Simulation summary

formula & case & method & remark & mean O 1s binding energy shift in the initial-state approximation, relative to the same atoms without the defect [eV] \\
\hline
amorphous InZnO_x (In/Zn = 2/1) & 12 non-hydroxyl O atoms (those within 4 Å of the defect) at interstitial H (charge +1; as a hydroxyl; nearest metals Zn at 2.3 Å, In at 2.6 Å, In at 2.7 Å, In at 2.7 Å and In at 2.8 Å) & r²SCAN & not checked against measurements; a learned potential made the glass; the structure isn't a minimum in HSE06; without the cell's charged background, about 0.2 eV higher per unit of positive charge & 0.06 \\